one-shot HSE06 on r2SCAN+rVV10 orbitals and geometries run on a free-standing (011) film of 8 cation layers cut from polar orthorhombic (Pca21) HfO2, polar axis c, bare (remark: not checked against measurements; it may have no barrier to the lower form; only metastable; the k-mesh can miss a band edge) finished: depth of the bulk conduction band minimum below the vacuum level of the positive polar face = -0.20 eV, electron affinity χ of the negatively poled surface, referenced to the bulk conduction band minimum = 1.86 eV